Simulation summary

Formula  Symmetry  Case  Method  Remark  Total magnetization of the cell [μB]  max. atomic spin moment ms [μB]
GaIn4N6Sc  P3, #143  neutral V_In center (site 1 of 2), 36 atoms/cell  DFT-r2SCAN  -  3  0.714
CoF6Pt  R-3, #148  Ga_Co center, substituted fraction x = 1/4  SCAN+rVV10  doubtful: the moment doesn't fit the electron count, so bands are partly filled on this k-mesh  8.982  2.739